| crystal | symmetry | case | theory | remark | result |
|---|---|---|---|---|---|
| NdGa3(BO3)4 | #155 | point defect V_{Nd} | DFT-HSE06 | further charges may be stable; 4f levels left out | (1+/3-) thermodynamic transition level above the valence band edge 1.66 eV; (1+/3-) thermodynamic transition level below the conduction band edge 4.98 eV |
| Dy2OS2 | #62 | point defect Mn_{Dy}, on the 4c site with fractional coordinates (0.16, 0.25, 0.76) | r2SCAN with HSE06 band edges | 4f levels left out | (1+/0) thermodynamic transition level above the valence band edge 0.94 eV; donor ionization energy (1+/0) 2.19 eV; acceptor ionization energy (0/1-) 1.24 eV; (0/1-) thermodynamic transition level below the conduction band edge 1.89 eV |
| Ba2BN2F | Pnma | C on N's site, site 4c at 0.31 0.25 0.74 | r2SCAN with HSE06 band edges | - | acceptor ionization energy (0/1-) 1.67 eV; (0/1-) thermodynamic transition level below the conduction band edge 2.02 eV |
| Ag3NSeO3 | #161 | point defect Cl_{O} | r2SCAN with HSE06 band edges | further charges may be stable | acceptor ionization energy (0/1-) 0.55 eV; (0/1-) thermodynamic transition level below the conduction band edge 1.30 eV |